| Compound | Case | Functional | Remark | Highest harmonic wavenumber of H [1/cm] | Bader net charge on hydrogen [e] |
|---|---|---|---|---|---|
| single hydrogen atom at an oxygen vacancy site in amorphous In-Ga-Sn oxide, cation ratio In:Ga:Sn = 1:1:1 | charge state +1, H bonded to Sn (1.93 Å) and In (1.97 Å), closest O 2.62 Å away from H | r2SCAN meta-GGA | a learned potential made the glass; this method's wavenumbers just missed their lab check | 1306 | -0.44 |
| hydrogen interstitial defect in amorphous In-Sn-Zn oxide of metal composition In:Sn:Zn = 1:1:1 | charge state -1, H bonded to Zn (1.72 Å) and In (1.87 Å), closest O 2.41 Å away from H | r2SCAN meta-GGA | a learned potential made the glass; this method's wavenumbers just missed their lab check | 1467 | -0.44 |
| an O vacancy holding one H in amorphous Sn-Zn oxide (Sn:Zn = 1:1) | charge +1, with H bonded to Sn at 1.76 Å, Sn at 2.19 Å, and 2.31 Å from the nearest O | r2SCAN meta-GGA | a learned potential made the glass; this method's wavenumbers just missed their lab check | 1711 | -0.42 |
| interstitial H in amorphous In-Ti oxide (In:Ti = 5:1) | charge -1, with H bonded to In at 1.90 Å, In at 2.00 Å, and 2.51 Å from the nearest O | r2SCAN meta-GGA | a learned potential made the glass; this method's wavenumbers just missed their lab check | 1422 | -0.47 |
| H interstitial in an amorphous In-Ge mixed oxide (In:Ge = 5:1 by moles of metal) | charge state -1, H bonded to In (1.71 Å), closest O 2.30 Å away from H | r2SCAN meta-GGA | a learned potential made the glass; this method's wavenumbers just missed their lab check | 1833 | -0.32 |
| interstitial H in amorphous In2O3 (in cells of 150 atoms) | q = -1, H–In = 1.80 and 2.20 Å, nearest O at 2.61 Å from H | r2SCAN meta-GGA | a learned potential made the glass; this method's wavenumbers just missed their lab check | 1488 | -0.42 |
| an O vacancy holding one H in amorphous In-Sn-Zn oxide (In:Sn:Zn = 4:1:1) | charge -1, with H bonded to Zn at 1.69 Å, Zn at 1.81 Å, In at 2.07 Å, and 2.54 Å from the nearest O | r2SCAN meta-GGA | a learned potential made the glass; this method's wavenumbers just missed their lab check | 1383 | -0.46 |
| hydrogen interstitial defect in amorphous In-W-Zn oxide of metal composition In:W:Zn = 3:1:2 | charge state -1, H bonded to In (1.71 Å) and W (2.04 Å), closest O 2.17 Å away from H | r2SCAN meta-GGA | a learned potential made the glass; this method's wavenumbers just missed their lab check | 1931 | -0.39 |